Computed values

L12 TiCo3 (Pm-3m, no. 221) ((001) in-plane biaxial strain of +1.5%) was studied in MEAM (force field), where its ΔE vs. the undeformed cell equals 4.624 meV per atom and its ⟨σ∥⟩ (tension positive) equals 4.157 GPa. GaAs (P42/mnm) (+3.6% biaxial strain in the (001) plane, other dimensions held) was studied in Tersoff (force field), where its ΔE vs. the undeformed cell equals 22.53 meV per atom and its ⟨σ∥⟩ (tension positive) equals 3.951 GPa. Within GFN1-xTB (tight binding), GaAl4P2As3 (I-4m2, no. 119) (uniaxially strained by -1.5% along [110]) is found to have a ΔE vs. the undeformed cell of 0.843 meV per atom and a uniaxial normal stress (compression negative) of -0.819 GPa. Within DFT-r2SCAN, KPtO6I (P312, no. 149) ((11-20) in-plane biaxial strain of +1.5%) is found to have a ΔE vs. the undeformed cell of 2.152 meV per atom and a ⟨σ∥⟩ (tension positive) of 1.461 GPa. Within PET-OMat-S (machine-learned potential), Mn2NiPt9 (P-3m1, no. 164) ((0001) biaxial strain, ε∥ = +2.4%, ε⊥ = 0) is found to have a ΔE vs. the undeformed cell of 22.88 meV per atom and a ⟨σ∥⟩ (tension positive) of 9.769 GPa. Within DFT (LDA), RbLiWO4 (I-4, no. 82) (uniaxially strained by -2.4% along [001]) is found to have a ΔE vs. the undeformed cell of 1.292 meV per atom and a uniaxial normal stress (compression negative) of -0.932 GPa. HfSnPt2Se8 (P2/m) (+1.2% uniaxial strain along [100]) was studied in rVV10, where its ΔE vs. the undeformed cell equals 0.896 meV per atom and its uniaxial normal stress (compression negative) equals 0.945 GPa. Cs2Na2Mg4SbAs3 (I4mm, no. 107) ((001) in-plane biaxial strain of -2.4%) was studied in PET-OMAD-S (machine-learned potential), where its ΔE vs. the undeformed cell equals 6.244 meV per atom and its ⟨σ∥⟩ (tension positive) equals -1.455 GPa.